{"formula": "Pm-3m YZn(100) on Pnma Pd3B(001), coincidence cell 2", "xc": "r2SCAN+rVV10", "separation work [J/m2]": 3.41, "shortest interfacial contact distance [angstrom]": 2.51, "contact potential difference [eV]": -1.80}
{"formula": "F-43m HfPdSn(100) on Pm-3m SrZrO3(100)", "xc": "r2SCAN+rVV10 with HSE06 band edges", "valence-band edge of the film above that of the substrate [eV]": 3.75, "conduction-band edge of the film above that of the substrate [eV]": -0.517}